- Ag₂F₅ (P1̄): HSE06 hybrid DFT ΔHf -1.1 eV atom⁻¹
- Ta₃O₈ (Pmma): r²SCANh ΔHf -2.8 eV atom⁻¹
- La2PbTe (P4/mmm): r²SCAN+rVV10 ΔHf -1.4 eV atom⁻¹
- LaCrAsO (P4/nmm): r2SCAN meta-GGA ΔHf -2.0 eV atom⁻¹
- AlRu₂O₆ (P4₂/mnm): r2SCAN meta-GGA ΔHf -1.7 eV atom⁻¹
- TiVP (Pnma): r²SCAN+rVV10 ΔHf -1.2 eV atom⁻¹
- KNiH₃ (P6₃/mmc): r2SCAN meta-GGA ΔHf -0.3 eV atom⁻¹
- Y₂IrGe₂ (C2/m): r2SCAN meta-GGA ΔHf -1.0 eV atom⁻¹
- ScIn₃S₆ (I4₁/amd): r²SCAN+rVV10 ΔHf -1.1 eV atom⁻¹
- PbUO₂(SeO₃)₂ (Pmc2₁): r²SCANh ΔHf -1.8 eV atom⁻¹
- Lu₂Cu₂In (P4/mbm): r²SCAN+rVV10 ΔHf -0.4 eV atom⁻¹
- HfTiN (Cmmm): r2SCAN meta-GGA ΔHf -1.4 eV atom⁻¹
- KFeTi₃O₈ (Cm): r²SCAN+U ΔHf -2.9 eV atom⁻¹
- spinel CdIn₂O₄ (Fd3̄m): r2SCAN meta-GGA ΔHf -1.7 eV atom⁻¹
- Li₂S (P6₃/mmc): r2SCAN meta-GGA ΔHf -1.4 eV atom⁻¹; vs observed: Li2S (cubic, Fm-3m): formation enthalpy -447 kJ/mol
- fcc Th, no spin: r2SCAN meta-GGA ΔHf 0.0 eV atom⁻¹